[MS-PBEl] LaBiFe₂O₆ in R32, #155: formation energy from the elements = -1.72 eV/atom
[GGA-PBEsol] AgGa2Al3 in C2/m: formation energy from the elements = -0.01 eV/atom
[PET-MAD-S 1.6 (machine-learned potential)] UOs₂ in P6₃/mmc, #194: formation energy from the elements = -0.24 eV/atom
[rVV10] InBi₂Se₄ in R3̄m, #166: formation energy from the elements = -0.38 eV/atom